compound, space group, system, theory, remark, result
baddeleyite-type hafnium oxide, -, "N–Si complex (NO–SiHf), charge 0, spin 1/2, on the O site with 4 Hf at a mean 2.20 Å, about C1 symmetry, nucleus: Si with 3 O at 1.65 to 1.71 Å and 1 N at 1.77 Å, part of the defect, 1.77 Å from the atom with the most spin", DD-PBE0 on HSE06 geometries, this charge is never the stable one; the isotropic part lacks core polarization, isotropic ²⁹Si hyperfine parameter A_iso 39.0 MHz; ²⁹Si dipolar hyperfine coupling T (A∥ = a_iso + 2T) 0.94 MHz
isolated neutral Na–Rb atom pair, -, "lowest-energy state found, with respect to the isolated atoms", scalar-relativistic MP2, not checked against measurements, energy relative to the separated atoms at R = 0.5 Å 859.7 eV; energy relative to the separated atoms at R = 0.6 Å 503.2 eV; energy relative to the separated atoms at R = 0.7 Å 296.9 eV; energy relative to the separated atoms at R = 0.8 Å 182.1 eV; energy relative to the separated atoms at R = 0.9 Å 118.1 eV; energy relative to the separated atoms at R = 1 Å 80.53 eV
isolated neutral Nb–Sn atom pair, -, "lowest-energy state found, with respect to the isolated atoms", scalar-relativistic r²SCAN, not checked against measurements, energy relative to the separated atoms at R = 0.8 Å 593.6 eV; energy relative to the separated atoms at R = 0.9 Å 365.9 eV; energy relative to the separated atoms at R = 1 Å 235.7 eV; energy relative to the separated atoms at R = 1.1 Å 156.2 eV; energy relative to the separated atoms at R = 1.2 Å 104.9 eV; energy relative to the separated atoms at R = 1.3 Å 70.54 eV
InGaZnO₄ in the amorphous phase, -, "O atom (bonded to 3 In; 2.62 Å from the defect) at interstitial H (charge -1; as H on metal; nearest metals In at 1.8 Å, Zn at 2.0 Å, In at 2.2 Å, In at 2.7 Å and Zn at 2.8 Å)", r2SCAN meta-GGA, "not checked against measurements; a learned potential made the glass; usually not the lowest form at this charge; without the cell's charged background, about 0.2 eV higher per unit of positive charge; with the core hole its sign may differ", initial-state O 1s core-level shift (CLS) from the mean O binding energy in the defect-free film -0.81 eV; initial-state ΔBE(O 1s) vs. the same atom without the defect -0.28 eV
reaction Mo(CH2CHCH2)Cp(CO)2(g) + 6 O3(g) → Mo(s) + 10 CO2(g) + 5 H2(g), -, -, RPBE//rev-vdW-DF2, "this method missed its lab check, putting depositions too far uphill", "reaction energy from total electronic energies -44.90 eV; Δ_rG at 200 °C, p_i = 1 bar for every gas -50.17 eV; Δ_rG at 300 °C, p_i = 1 bar for every gas -51.15 eV; Δ_rG at 400 °C, p_i = 1 bar for every gas -52.13 eV"
titanium disilicide, Cmcm, O bound to the Ti vacancy, r2SCAN meta-GGA, not checked against measurements, log10 of the vacancy-to-host-atom ratio at which half of the oxygen is trapped at 100 °C -14.9; log10 of the vacancy-to-host-atom ratio at which half of the oxygen is trapped at 400 °C -8.7; log10 of the vacancy-to-host-atom ratio at which half of the oxygen is trapped at 800 °C -5.8
Mg-for-Al substitution at the (213̄0) 180° domain wall of wurtzite-structure AlN, -, "-2% biaxial basal-plane strain, IDB* whose step shifts kinks spaced 2½ cells apart, defect in charge state -1, 81 Å² of boundary per defect", r²SCAN+rVV10, "not checked against measurements; a deeper place may be missing; uncorrected for its images' field, which can attract the wall", defect–domain-wall binding energy (positive = attractive) 0.050 eV
the aqueous cleavage of the Ge-Ge bond of Ge(GeH3)2F-GeH3 (a cluster model of germanium) by HF, -, "3 further explicit waters, etchant at 1 mol/L, direct path with no adduct", ωB97M-V/SMD//B3LYP-D4, this method missed its lab check; the change with temperature is unreliable; ωB97M-V's barriers for Ge and SiGe are far above those from measured etch rates, Δ‡G at 80 °C (greatest increase from the reactants or any preceding local minimum) 155.3 kJ mol⁻¹; base-10 logarithm of the per-bond Eyring rate in s⁻¹ at 80 °C and an etchant concentration of 1 mol L⁻¹ -10.1
ionizing electron–C₇F₈ collision producing C₆F₅ + CF₃⁺ + 2e in the gas phase, -, parent molecule: octafluorotoluene, PBE0-D3(BJ)//ωB97X-D3(BJ), -, thermochemical onset at 0 K 13.50 eV
an In vacancy with added 3 H near the interface of amorphous Al2O3 on bixbyite In2O3(001), -, 3.7 Å into the bixbyite In2O3 from interface 1, HSE06 hybrid DFT, one site in one model; not checked against measurements, "reaction energy of defect passivation against H₂ molecules, with E_F half the band gap below the conduction band edge of bixbyite-structured In₂O₃ (negative for an exothermic reaction) -8.06 eV"
S at the Rh(111)/β-Si₃N₄(0001) coincidence interface, -, "area per solute 1.56 nm², supercell with 25:3 surface cells, rotation angle 30°, in-plane strains in Si₃N₄ of 2% and 2%", RPBE, "not checked against measurements; an idealized interface, with no sites tried inside the Si3N4", "E_seg,min (from a bulk Rh substitutional site, negative if bound) -1.86 eV"
interstitial O at the coincidence interface of Al-terminated θ-CuAl2(001) with two sheets of graphene, -, "one solute in every 1.08 nm², 3:20 surface cells coincident, 15° twist, graphene lattice strained by 3.5% and -0.4%", RPBE+D4, "the same calculation in r2SCAN missed its lab check; an idealized interface, with no sites tried inside the graphene", "change in ideal cleavage energy per impurity atom with the impurity staying on graphene (Rice–Wang, negative if weakening) 5.22 eV"
an adlayer of atomic F on Al-terminated γ-TiAl(110), -, 1.37 nm² cell, r²SCAN+rVV10//rev-vdW-DF2, not checked against measurements; lies above a mixture of thinner and denser layers in rev-vdW-DF2; the slab's lower magnetic state isn't used, "E_form per adsorbate (mean, 4.4 nm⁻², F₂(g) reference) -4.59 eV"
bare NiAl(110), -, "O atom (bonded to C, and to 2 Al of the surface) of intact adsorbed HCHO, coverage 1.08 per nm²", RPBE ΔSCF on r²SCAN+rVV10 geometries, "its lab check passed, but had no case like this", O 1s XPS peak position on a Fermi-referenced binding-energy scale calibrated with one measured line 531.21 eV
adsorbate-free Cu(111), -, "band of the bend of CH bonded to two C (mixed with the C-C stretch of CH bonded to two C; the highest in wavenumber of 8 such; 2 modes per cell) at the reacting site after the step aniline → NHPh* + H* (aniline dissociates at a bond to H), in-plane cell area of 0.9 nm²", GGA-PBEsol, such values missed their lab check in r2SCAN+rVV10; the product may have lower forms, intensity-weighted ⟨ν̃_harm⟩ 1433 cm^-1
beta-gallium oxide, -, "Al replacing Ga (AlGa), ground-state configuration in each charge state", r2SCAN meta-GGA, not checked against measurements, "minimum principal component of the elastic dipole tensor for q = 0 (positive = expansive) -4.4 eV; intermediate eigenvalue of the elastic dipole tensor in charge state 0 (positive for lattice expansion) -3.9 eV; highest principal component of the elastic dipole tensor, P_max (charge state 0, positive for expansion of the host) -3.3 eV"